First-principles data

Crystal	Space group	Case	Functional	Remark	Total magnetic moment per atom [μB/atom]	measured
monoclinic BiMnO$_3$	C2/c	spin-polarized, FM	TASK	-	0.80	BiMnO3 (monoclinic perovskite, C2/c): saturation moment per atom = 0.72 μB
orthorhombic VOF$_2$	Imm2	90° spin spiral	LDA+U	-	0.00	-
Ba2CoCuN2	Pmmm	-	BLYP	-	0.00	-
CuF3	C2/m	-	LMBJ	-	0.50	-
monoclinic Fe$_2$PtCu$_8$	C2/m	-	DFT-LDA	-	0.49	-
tetragonal TaMnPd$_6$	P4/mmm	P = 10 GPa	r2SCAN-L	-	0.57	-
tetragonal VMnAl$_2$	P4/mmm	(001) biaxial strain, ε = +1.5%	HSE06 hybrid DFT	-	0.94	-
Na6CrFeSi2C2O14	Pm	+1.5% shear strain between [010] and [100]	r2SCAN meta-GGA	not the ground state	0.31	-